DFT results

Formula & Method & Remark & Minimum activation energy for surface diffusion by hopping [eV] \\
\hline
single Zn adatom on 1 ML pseudomorphic Zn/Cu(111) & RPBE & not checked against measurements; the added element's arrangement is assumed & 0.002 \\